Calculations on zinc-blende ZnSe (F-43m) with GGA-PBEsol yield a lattice thermal conductivity at 300 K, averaged over x, y and z of 19.70 W/(m·K) and a directionally averaged lattice thermal conductivity at 300 K without isotope scattering of 20.73 W/(m·K). In the lab, ZnSe (F-43m) shows a thermal conductivity of 19 W/(m K) (sphalerite).